Task: estimate the r²SCAN result for a (100)-oriented surface of monoclinic Pt₂GeSi₂ (P2₁/m) (11.9 Å thick).
Answer: surface energy 1.00 J/m²

Task: estimate the OFR2 result for a neutral missing Ga atom (9-fold site) in tetragonal Ga₆CoCa (P4/mmm) (supercell size: 32 atoms).
Answer: density of states within about 0.4 eV of the Fermi level 0.469 states/eV per atom

Q: What does r²SCAN give for rhombohedral BiCa₂SbO₆ (R3)?
A: The lattice constant a is 5.733 Å and the lattice constant c is 14.98 Å.

Q: What does r2SCAN+SOC give for a (100)-oriented surface of tetragonal PdLaGeP (P4/nmm) (12.5 Å thick)?
A: The work function is 3.77 eV.